With r2SCAN+rVV10, we obtain for CdPb4S4Se (R3m, #160) a formation energy from the elements of -0.72 eV atom⁻¹.

With HSE06, we obtain for AgMnO2 (C2/m) (-2% biaxial strain in the (100) plane) (remark: not the ground state) a cell volume per atom of 12.5 Å³/atom.